Simulation summary

a free-standing (010) film of 6 cation layers cut from antipolar orthorhombic (Pbca) HfO2, indexed on a 10.0 × 5.2 × 5.0 Å cell, at +3% biaxial strain, bare by one-shot HSE06 on r2SCAN+rVV10 orbitals and geometries (remark: not checked against measurements) => surface energy γ (mean of both faces, relative to the equally strained crystal) 1.36 J/m2, relative energy (unstrained monoclinic P21/c bulk taken as zero) 507.9 meV per cation, energy of the equally strained parent crystal relative to the unstrained bulk monoclinic (P21/c) phase 130.9 meV per cation
isolated slab with 8 metal-atom layers built from bulk ferroelectric Pca21 ZrO2 in the (101) orientation, polar axis ∥ c, O→N substitution on the (+) face and H⁺ added on the (−) face, 1 each per cell (37 Å²) by r2SCAN+rVV10 (remark: not checked against measurements) => surface energy γ (mean of both faces, relative to the crystal and free NH3 and H2O at 0 K) 2.15 J/m2, formation energy relative to bulk monoclinic P21/c and gas-phase NH3 and H2O at 0 K 656.8 meV per cation, energy of the parent bulk crystal relative to the bulk monoclinic (P21/c) phase 34.8 meV per cation, energy change relative to the clean slab per surface charge pair added, with NH3 uptake and H2O release (negative if favourable) 0.032 eV
a free-standing (101) film of 8 cation layers cut from polar orthorhombic (Pca21) Hf0.5Zr0.5O2, polar axis c, Hf and Zr in alternate planes, in-plane lattice relaxed, with areas as cut, with 1 × (OH⁻ added on the positive face and H⁺ added on the negative face) per 37 Å² cell by PBEsol on r2SCAN+rVV10 geometries (remark: not checked against measurements) => surface energy γ (mean of both faces, relative to the crystal and free H2O at 0 K) 1.10 J/m2, total energy referenced to the bulk monoclinic (P21/c) crystal and isolated H2O molecules at T = 0 K 370.3 meV per cation, energy of the parent bulk crystal relative to the bulk monoclinic (P21/c) phase 55.2 meV per cation
free-standing β-Ga2O3 (-201) slab (C2/m phase) with 6 cation layers, indexed on a 12.2 × 3.0 × 5.8 Å cell, 2×1 cell, with 1 × (O replaced by 2 F) on each face per 45 Å² cell by PBEsol on r2SCAN+rVV10 geometries (remark: not checked against measurements) => surface energy γ (mean of both faces, relative to the crystal and free HF and H2O at 0 K) 0.35 J/m2, energy relative to the bulk β (C2/m) phase and free HF and H2O at 0 K 82.9 meV per cation, oxygen-to-fluorine substitution energy of the bare film per O replaced by 2 F (reactant HF, byproduct H2O, negative if favorable) -1.565 eV, abs. face-to-face vacuum-level offset 0.00 eV